DFT results

diffusion of the Sc vacancy along the coincidence interface of Al3Sc(111) with Si-terminated 3C-SiC(111), 4:13 surface unit cells, twist angle 13.9°, in-plane strain in SiC of 4.1% and 4.1%
functional: RPBE
remark: the same calculation in r2SCAN missed its lab check; an idealized interface
diffusion barrier along [10-1]: 2.16 eV
diffusion barrier along [-12-1]: 2.16 eV
migration barrier along the easiest direction, referenced to bulk: -1.07 eV
migration barrier in the easiest direction minus the bulk's, plus the segregation energy: -1.46 eV